DFT results

zirconium rhodium antimonide ZrRh8Sb2 [#71]
functional: PET-OMAD-S (machine-learned potential)
lowest zone-centre optic mode frequency (negative when imaginary): 74.91 cm^-1

Zn2SiF8 [#12], (001)-oriented surface, 8.5 Å slab
functional: DFT-HSE06
E_vac − E_CBM: 3.02 eV

intermetallic Fe7Co5PdNi [#99], Ru replacing Co (site 3 of 5), Ru doping level: 20%
functional: vdW-DF2
average DOS within approximately ±0.4 eV of the Fermi level: 0.926 states/eV per atom
spin polarization near EF: -46.63 %
net spin magnetization integrated over the cell: 25.68 μB
highest spin moment of any atom: 2.767 μB

ordered MoS1.5Te0.5 [#26], freestanding sheet, 1 ML
functional: DFT (LDA)
theoretical energy gap: 1.29 eV

Ta9VGe6 [Amm2]
functional: vdW-DF3-opt2
average DOS within approximately ±0.4 eV of the Fermi level: 0.572 states/eV per atom

Cu2SiS3 [Cmc21], Sn substituting for Cu, 1 in 12
functional: DFT (LDA)
remark: doubtful: it includes the strain energy of another functional's geometry
substitution energy E_sub: 2.25 eV

TcRb2Cl2Br4 [#139], (101)-oriented surface, 11.7 Å slab
functional: DFT (LDA)
surface energy: 0.20 J m⁻²

hafnium telluride HfTe2 [#186]
functional: DFT-r2SCAN
remark: doubtful
average DOS within approximately ±0.4 eV of the Fermi level: 0.183 states/eV per atom

intermetallic Au2Cu3In [#189], (10-10)-oriented surface, 17.0 Å slab
functional: HSE03
remark: doubtful: it includes the strain energy of another functional's geometry
surface energy: 0.98 J m⁻²

yttrium indium selenide Y5InSe4 [#87]
functional: PET-OMat-S (machine-learned potential)
atomic volume: 25.4 Å³/atom

In2BiSb3Te9 [#8], freestanding sheet, 1 ML
functional: r2SCAN+D3(BJ)-ATM
ionization energy: 5.11 eV

TaCo8 [I4/mmm]
functional: DFT-PBEsol
average DOS within approximately ±0.2 eV of the Fermi level: 1.144 states/eV per atom
spin polarization near EF: -59.82 %
VRH shear modulus G: 112.8 GPa
Young's modulus (Voigt–Reuss–Hill average): 293.0 GPa
elastic tensor component C11: 409.9 GPa
elastic tensor component C12: 117.9 GPa

CrSeBr [P3m1]
functional: r2SCAN+rVV10
highest spin moment of any atom: 3.073 μB

hafnium cobalt nitride Hf2CoN2 [#69]
functional: MS1
remark: doubtful: the run may have ended in a false, metastable or unconverged electronic or spin state
average DOS within approximately ±0.4 eV of the Fermi level: 0.356 states/eV per atom
highest spin moment of any atom: 0.000 μB

RuCoCu2Al5 [Imm2]
functional: DFT-PBEsol
total magnetic moment per atom: 0.12 Bohr magnetons per atom

indium gallium aluminum antimonide InGa5AlSb7 [#8], neutral vacant Ga site (site 5 of 5), 28-atom cell, μi = μi(pure element)
functional: MS0
remark: doubtful: it includes the strain energy of another functional's geometry
formation energy: 2.50 eV

silver tantalum fluoride AgTaF6 [#132], Br replacing F (site 1 of 2), 1 of 24 replaced
functional: MS-PBEl
remark: doubtful: it includes the strain energy of another functional's geometry
substitution energy E_sub: 2.72 eV

intermetallic Mn3Co2Pt3Ni4 [#99]
functional: WC
average DOS within approximately ±0.4 eV of the Fermi level: 1.256 states/eV per atom
spin polarization near EF: -4.48 %
highest spin moment of any atom: 3.348 μB

akimotoite (MgSiO3), Hf replacing Mg, 1 of 14 replaced
functional: DFT-PBEsol
theoretical max. energy gap near EF: 5.708 eV
theoretical electronic gap between occupied and empty levels: 0.000 eV
measured: undoped MgSiO3 (enstatite, Pbca): band gap = 8.8 eV (300 K, normal-incidence specular reflectance)

ScTeI [#59], freestanding sheet, 1 ML
functional: rVV10
mh* (harmonic average over directions): 0.244 mₑ

LaYGeSe [R3m], (11-20) surface, 6.3 Å film
functional: DFT-HSE06
theoretical energy gap: 0.00 eV

ordered Sn0.4Ge0.6Se0.8Te0.2 [#8], (010)-oriented surface, 6.1 Å slab
functional: HISS+SOC
theoretical energy gap: 1.18 eV

tantalum silicide TaSi2 [#151], Ti replacing Si, 1 of 18 replaced
functional: vdW-DF-cx
average DOS within approximately ±0.4 eV of the Fermi level: 0.339 states/eV per atom

palladium silver fluoride PdAgF4 [#15]
functional: OFR2
average DOS within approximately ±0.4 eV of the Fermi level: 0.509 states/eV per atom